Calculated properties

At the SCAN level, tetragonal BaAg<sub>2</sub>As<sub>2</sub> in I4/mmm (under uniaxial strain of +4.5% in the [100] direction) shows a DOS within ~0.2 eV of E<sub>F</sub> of 0.312 states/eV per atom.

At the PBE level, Cd2SeTe in P-6m2 (at 3 GPa) shows a DOS within ~0.2 eV of E<sub>F</sub> of 0.150 states/eV per atom and a mean carrier speed at the Fermi energy of 3.950 10⁵ m/s.

According to PBE, cubic TiN in Fm-3m (in the unit cell of ScN) has a DOS within ~0.2 eV of E<sub>F</sub> of 0.559 states/eV per atom and a mean carrier speed at the Fermi energy of 5.646 10⁵ m/s.

At the r2SCAN level, trigonal La<sub>2</sub>Au<sub>2</sub>GeIn in P3m1 (under uniaxial strain of +1% in the [1-100] direction) shows a DOS within ~0.2 eV of E<sub>F</sub> of 0.554 states/eV per atom, an energy difference ΔE with respect to the unstrained lattice of 0.528 meV/atom and an applied uniaxial stress (σ > 0 for tension) of 0.657 GPa.